First-principles data

Co2O8P2Sr [P-1] by r2SCAN+U => mean on site force constant (Sr) 108 N/m, mean on site force constant (Co) 207 N/m, mean on site force constant (P) 1009 N/m, mean on site force constant (O) 340 N/m
LaCu2Si2 [I4/mmm] by r2SCAN => mean on site force constant (La) 135 N/m, mean on site force constant (Cu) 83 N/m, mean on site force constant (Si) 141 N/m
H5Na3Ni [Cmcm] by r2SCAN => mean on site force constant (Na) 37 N/m, mean on site force constant (Ni) 321 N/m, mean on site force constant (H) 73 N/m
C4F6MoO4 [P-1] by r2SCAN+U+rVV10 => mean on site force constant (Mo) 273 N/m, mean on site force constant (C) 855 N/m, mean on site force constant (O) 439 N/m, mean on site force constant (F) 283 N/m
RbErO2 [R-3m] by r2SCAN => mean on site force constant (Rb) 57 N/m, mean on site force constant (Er) 235 N/m, mean on site force constant (O) 133 N/m
MgTe4Y2 [C2/m] by r2SCAN+rVV10 => mean on site force constant (Y) 106 N/m, mean on site force constant (Mg) 49 N/m, mean on site force constant (Te) 84 N/m
Al2Se4Te [I4/m] by r2SCAN+rVV10 => mean on site force constant (Al) 165 N/m, mean on site force constant (Te) 79 N/m, mean on site force constant (Se) 127 N/m
Ba3IrLiO6 [C2/c] by r2SCAN => mean on site force constant (Li) 30 N/m, mean on site force constant (Ba) 112 N/m, mean on site force constant (Ir) 626 N/m, mean on site force constant (O) 148 N/m
Cs3H5Mg [I4/mcm] by r2SCAN => mean on site force constant (Cs) 23 N/m, mean on site force constant (Mg) 133 N/m, mean on site force constant (H) 36 N/m
GeIn2Te [I-42d] by r2SCAN+rVV10 => mean on site force constant (In) 108 N/m, mean on site force constant (Ge) 153 N/m, mean on site force constant (Te) 89 N/m
Au2Ge2Sr [I4/mmm] by r2SCAN => mean on site force constant (Sr) 60 N/m, mean on site force constant (Au) 57 N/m, mean on site force constant (Ge) 102 N/m
B3 BeS by r2SCAN => mean on site force constant (Be) 148 N/m, mean on site force constant (S) 199 N/m
beta-B4O7Sn by r2SCAN => mean on site force constant (Sn) 111 N/m, mean on site force constant (B) 492 N/m, mean on site force constant (O) 409 N/m
La3MnS6 [Cmc2_1] by r2SCAN+rVV10 => mean on site force constant (La) 115 N/m, mean on site force constant (Mn) 153 N/m, mean on site force constant (S) 88 N/m
ScNiGa2 [Cmcm] by r2SCAN => mean on site force constant (Sc) 106 N/m, mean on site force constant (Ni) 133 N/m, mean on site force constant (Ga) 126 N/m
BeCdSe2 [Cm] by r2SCAN => mean on site force constant (Cd) 98 N/m, mean on site force constant (Be) 99 N/m, mean on site force constant (Se) 136 N/m